With r²SCAN+rVV10, we obtain for one Ni atom on a free-standing octahedral (1T) TiS2 monolayer missing one S atom from its upper face (adsorption site on approach from below) (remark: the spin state depends on the k-mesh) a local magnetic moment on the Ni atom from Hirshfeld partitioning of 0.01 μ_B and a total magnetic moment of 1.08 μ_B.